Simulation summary

## gallium- and scandium-doped Pca2_1 Hf0.5Zr0.5O2 with the two dopants on 6.25% and 6.25% of the cation sites respectively and 3.12% of the O sites vacant for charge compensation, relaxed lattice parameters and positions (zero stress), one Hf14Zr14Ga2Sc2O62 SQS, no configurational averaging
r²SCAN results
remark: a more distorted form of the stress-free polar phase is lower
mean static permittivity (at fixed strain): 24.4
static permittivity along the long axis a (at fixed strain): 20.3
static permittivity along b (at fixed strain): 24.7
static permittivity along the polar axis c (at fixed strain): 28.3

## monoclinic (P21/c) ZrO2 with Ce on 6.25% of the cation sites, clamped to the polar phase's (001) plane at +2% biaxial strain, in its own lowest orientation, one quasi-random Zr30Ce2O64 cell
PBEsol results
remark: not checked against measurements
mean static permittivity (at fixed strain): 21.3
static permittivity normal to the film (at fixed strain, with its long axis in the film's plane and its twofold axis in the film's plane): 24.0
mean optical permittivity: 5.41
lowest principal static permittivity (at fixed strain): 18.2
middle principal static permittivity (at fixed strain): 21.6
highest principal static permittivity (at fixed strain): 24.0

## yttrium and tantalum co-doped tetragonal-phase Hf0.5Zr0.5O2 (P42/nmc), at 3.12% and 3.12% of cation sites, respectively, relaxed lattice parameters and positions (zero stress), one Hf15Zr15YTaO64 SQS, no configurational averaging
LDA results
remark: the same calculation in r2SCAN+rVV10 missed its lab check; functionals disagree widely
mean static permittivity (at fixed strain): 51.1
lowest principal static permittivity (at fixed strain): 19.8
middle principal static permittivity (at fixed strain): 64.2
highest principal static permittivity (at fixed strain): 69.3

## perovskite BaTiO3 with 1 Sn for Ti in 8 formula units, stress-free, space group R3m, pseudocubic axes a ≤ b ≤ c, single domain at 0 K and fixed strain
r2SCAN+rVV10 with PBEsol's Born charges and ε∞ results
remark: this method missed its lab check; the cell is polar, so this may be a frozen ferroelectric's response
mean static permittivity: 39.2
static permittivity along a: 39.2
static permittivity along b: 39.2
static permittivity along c: 39.2

## polar o-ZrO2 with 3.12% of the cations replaced by Mg and 1.56% of the O sites left vacant as compensation, relaxed lattice parameters and positions (zero stress), one Zr31MgO63 SQS, no configurational averaging
HSE06 results
mean static permittivity (at fixed strain): 24.7
static permittivity along the long axis a (at fixed strain): 20.7
static permittivity along b (at fixed strain): 26.1
static permittivity along the polar axis c (at fixed strain): 27.2

## SrTiO3 in its perovskite form, (110) film clamped to the lattice of CaRuO3, space group Imm2, pseudocubic axes a ≤ b, single domain at 0 K and fixed strain
PBEsol results
remark: the same calculation in r2SCAN+rVV10 missed its lab check; functionals disagree over twofold along one direction; functionals disagree on whether it's polar; the cell is polar, so this may be a frozen ferroelectric's response; omits the quantum motion that keeps real SrTiO3 non-polar
mean static permittivity: 308
static permittivity normal to the film: 332
static permittivity along a: 398
static permittivity along b: 401
static permittivity along c: 125

## polar o-ZrO2 with 6.25% of the cations replaced by La and 1.56% of the O sites left vacant as compensation, (111) film, biaxial strain ε = -2%, one quasi-random cation arrangement in a Zr30La2O63 cell
PBEsol results
remark: not checked against measurements
mean static permittivity (at fixed strain): 27.7
static permittivity normal to the film (at fixed strain): 29.8
mean optical permittivity: 5.45
static permittivity along the long axis a (at fixed strain): 23.1
static permittivity along b (at fixed strain): 28.0
static permittivity along the polar axis c (at fixed strain): 32.1

## t-phase Hf0.5Zr0.5O2 (P42/nmc) with 12.5% Gd (cation-site basis) and 3.12% compensating O vacancies (O-site basis), relaxed lattice parameters and positions (zero stress), one Hf14Zr14Gd4O62 SQS, no configurational averaging
HSE06 results
remark: the same calculation in r2SCAN+rVV10 missed its lab check; the tetragonal cell is distorted, and is tetragonal only on average; nearer to cubic than to tetragonal
mean static permittivity (at fixed strain): 30.3
lowest principal static permittivity (at fixed strain): 25.6
middle principal static permittivity (at fixed strain): 30.5
highest principal static permittivity (at fixed strain): 34.7

## tetragonal (P42/nmc) Hf0.5Zr0.5O2 with Ge on 3.12% of the cation sites and uncompensated vacancies on 1.56% of the O sites, stress-free, one quasi-random Zr16Hf15GeO63 cell
r2SCAN+rVV10 results
remark: this method missed its lab check; the tetragonal cell is distorted, and is tetragonal only on average; functionals disagree widely; the atoms moved further after the cell was relaxed, which leaves some stress
mean static permittivity (at fixed strain): 35.4
lowest principal static permittivity (at fixed strain): 20.3
middle principal static permittivity (at fixed strain): 40.7
highest principal static permittivity (at fixed strain): 45.1

## polar orthorhombic (Pca21) HfO2 with C on 6.25% of the cation sites, relaxed lattice parameters and positions (zero stress), one Hf30C2O64 SQS, no configurational averaging
LDA results
mean static permittivity (at fixed strain): 19.9
static permittivity along the long axis a (at fixed strain): 18.2
static permittivity along b (at fixed strain): 20.5
static permittivity along the polar axis c (at fixed strain): 21.0

## anatase TiO2 with 4 Ge for Ti in 8 formula units, one quasi-random cell, stress-free, space group P2221, the ideal anatase cell's axes a ≤ b, single domain at 0 K and fixed strain
LDA results
remark: the same calculation in r2SCAN+rVV10 missed its lab check
mean static permittivity: 19.1
static permittivity along a: 21.6
static permittivity along b: 21.6
static permittivity along c: 14.2

## tetragonal (P42/nmc) ZrO2 with Al on 6.25% of the cation sites and Ta on 6.25% of the cation sites, stress-free, one quasi-random Zr28Al2Ta2O64 cell
LDA results
remark: the same calculation in r2SCAN+rVV10 missed its lab check; the cell is held, and may deform if free; functionals disagree widely
mean static permittivity (at fixed strain): 45.5
lowest principal static permittivity (at fixed strain): 20.0
middle principal static permittivity (at fixed strain): 53.5
highest principal static permittivity (at fixed strain): 62.9